{"formula": "Rh5W3", "sg": "Amm2, no. 38", "case": "pressure: 4.5 GPa", "xc": "optB88-vdW", "near-Fermi-level density of states (DOS, window half-width ≈ 0.2 eV) [states/eV per atom]": 0.784}
{"formula": "Sc2GaC", "sg": "R3m", "xc": "DFT-HSE06", "near-Fermi-level density of states (DOS, window half-width ≈ 0.2 eV) [states/eV per atom]": 0.294, "average electron speed at the Fermi level [10⁵ m/s]": 4.884}